Calculated properties

Measurements on V2CAs (P63/mmc) find a = 3.11, c = 11.3 Å (MAX phase).
Task: estimate the r2SCAN result for V2CAs (space group #194).
Answer: cell parameter along the c axis 11.248 Å

Task: estimate the AM05 result for YbB6 (space group Pm-3m).
Answer: net magnetization 0.00 μB/atom